r²SCAN+SOC gives the point defect Zn_Al in Al1 C1 Y1 [Cmcm, #63] (1 of 12 replaced) a density of states within about 0.4 eV of the Fermi level of 0.127 states/eV per atom. HSE06 gives Cu4 In1 Tb1 [F-43m, #216] a density of states within about 0.4 eV of the Fermi level of 0.126 states/eV per atom, a spin polarisation near the Fermi level of -7.05 % and a largest spin moment on one atom of 6.046 μB. PBEsol predicts that the point defect Ag_Ni (site 4 of 5) in Co1 Ni5 Pd2 [R3m, #160] (Ag doping level: 5%) has a density of states within about 0.4 eV of the Fermi level of 1.377 states/eV per atom, a spin polarisation near the Fermi level of -65.01 %, a net spin moment of the cell of 21.84 μB and a largest spin moment on one atom of 1.857 μB. WC gives the neutral point defect Sn_Pt (11-fold site) in Al1 Pt5 Sn1 [P4/mmm, #123] (calculated in a cell of 28 atoms) a density of states within about 0.4 eV of the Fermi level of 0.268 states/eV per atom. r2SCAN gives S1 Sc4 [R-3m, #166] a density of states within about 0.4 eV of the Fermi level of 1.253 states/eV per atom. LDA gives Ag2 Cu3 Ni1 Sn2 [Pm, #6] a density of states within about 0.4 eV of the Fermi level of 0.372 states/eV per atom. r2SCAN gives Ag1 Cu2 La8 [C2/m, #12] a density of states within about 0.4 eV of the Fermi level of 1.009 states/eV per atom. r²SCAN+SOC predicts that the neutral point defect Al_Pt (4-fold site) in Al4 La2 Pt3 Sn1 [P-4m2, #115] (calculated in a cell of 30 atoms) has a density of states within about 0.4 eV of the Fermi level of 0.496 states/eV per atom. PBEsol predicts that the neutral point defect Rh_Mg in Ge2 Mg1 Rh2 Sr1 [P4mm, #99] (calculated in a cell of 24 atoms) has a density of states within about 0.4 eV of the Fermi level of 0.378 states/eV per atom. r2SCAN gives In1 Sn2 Ti2 Tl1 [Pm, #6] a density of states within about 0.4 eV of the Fermi level of 0.538 states/eV per atom. r²SCAN+rVV10 predicts that the point defect Co_Cu (9-fold site) in Cu8 Ni4 Sr1 [I4/mmm, #139] (Co doping level: 12.5%) has a density of states within about 0.4 eV of the Fermi level of 0.626 states/eV per atom, a spin polarisation near the Fermi level of -37.98 %, a net spin moment of the cell of 3.023 μB and a largest spin moment on one atom of 1.994 μB. r2SCAN gives the point defect Ge_Fe in cubic perovskite SrFeO3 (Ge doping level: 12.5%) a density of states within about 0.4 eV of the Fermi level of 0.133 states/eV per atom, a spin polarisation near the Fermi level of 36.64 %, a net spin moment of the cell of 27.73 μB and a largest spin moment on one atom of 3.500 μB. r2SCAN predicts that Hf2 Se2 Te4 Zr1 [P3m1, #156] has a density of states within about 0.4 eV of the Fermi level of 0.164 states/eV per atom. r²SCAN+rVV10 gives the point defect Au_Zn in Co1 Ti2 Zn1 [P4/mmm, #123] (1 of 8 replaced) a density of states within about 0.4 eV of the Fermi level of 0.792 states/eV per atom, a spin polarisation near the Fermi level of 36.98 %, a net spin moment of the cell of 7.391 μB and a largest spin moment on one atom of 1.547 μB. r2SCAN gives Mg3 Os6 Ta2 Ti1 [Cmmm, #65] a density of states within about 0.4 eV of the Fermi level of 0.707 states/eV per atom, a shear modulus (Hill average) of 99.05 GPa, a Young's modulus (Hill average) of 255.8 GPa, an energy of mixing from MgTaOs2 and MgTiOs2 in the P4/mmm structure of -4.102 meV/atom, a Poisson's ratio (Hill average) of 0.291 and a longitudinal speed of sound in a polycrystal of 4.774 km/s. HSE06 predicts that the point defect Pt_Zr in rock salt ZrN [Fm-3m, #225] (1 of 27 replaced) has a density of states within about 0.4 eV of the Fermi level of 0.229 states/eV per atom. r2SCAN predicts that the point defect Co_Rh in cubic Laves phase LaRh2 (1 of 16 replaced) has a density of states within about 0.4 eV of the Fermi level of 0.723 states/eV per atom. PBEsol predicts that K1 O3 Ru1 [R-3, #148] has a density of states within about 0.4 eV of the Fermi level of 0.534 states/eV per atom. SOGGA predicts that the neutral point defect Vac_Cu (12-fold site) in Ag2 Cu1 [P-3m1, #164] (calculated in a cell of 36 atoms) has a density of states within about 0.4 eV of the Fermi level of 0.288 states/eV per atom. r²SCAN+rVV10 gives O8 Sr1 V3 [C2/m, #12] a density of states within about 0.4 eV of the Fermi level of 0.139 states/eV per atom, a spin polarisation near the Fermi level of 97.82 % and a largest spin moment on one atom of 0.789 μB. vdW-DF-cx+U predicts that the neutral point defect Vac_Cr in Cr2 Ir1 [Fd-3m, #227] (calculated in a cell of 24 atoms) has a density of states within about 0.4 eV of the Fermi level of 0.677 states/eV per atom. AM05 predicts that the point defect Cu_Mg in As6 Mg4 Rh7 [Im-3m, #229] (1 of 8 replaced) has a density of states within about 0.4 eV of the Fermi level of 0.354 states/eV per atom. HISS predicts that the point defect Cd_In (site 7 of 7) in As1 In7 Sb6 [Cm, #8] (1 of 21 replaced) has a density of states within about 0.4 eV of the Fermi level of 0.124 states/eV per atom. LDA gives Ti2 V5 W5 [P3m1, #156] a density of states within about 0.4 eV of the Fermi level of 1.222 states/eV per atom. GAM gives Co1 Fe4 Ni3 [I4/mmm, #139] a density of states within about 0.4 eV of the Fermi level of 0.830 states/eV per atom, a spin polarisation near the Fermi level of -67.95 % and a largest spin moment on one atom of 2.788 μB. AM05 predicts that Au1 In4 Ni1 [P4/mmm, #123] has a density of states within about 0.4 eV of the Fermi level of 0.400 states/eV per atom. rMS-RPBEl predicts that PdPS [P213] has a density of states within about 0.4 eV of the Fermi level of 0.453 states/eV per atom. r2SCAN predicts that a neutral Al vacancy (next to 6 Al, 2 Ru and 4 W) in W2RuCuAl4 [Pmm2] (32-atom cell) has a density of states within about 0.4 eV of the Fermi level of 0.463 states/eV per atom. HSEsol+SOC gives the point defect As_N (site 1 of 2) in C1 N2 Nb3 [P21, #4] (1 of 8 replaced) a density of states within about 0.4 eV of the Fermi level of 0.294 states/eV per atom. PBEsol gives the point defect Mg_Pt in fluorite-type PtAl2 (1 of 8 replaced) a density of states within about 0.4 eV of the Fermi level of 0.391 states/eV per atom. r²SCAN+D3(BJ) predicts that a neutral Hf interstitial in VHf3TaS10 [P3m1] (45-atom cell) has a density of states within about 0.4 eV of the Fermi level of 0.392 states/eV per atom, a spin polarisation near the Fermi level of 33.18 % and a largest spin moment on one atom of 1.393 μB. HSE06 gives a neutral Zn vacancy (site 2 of 3) in Ba2AgZn4Ge3 [P-4m2] (40-atom cell) a density of states within about 0.4 eV of the Fermi level of 0.286 states/eV per atom.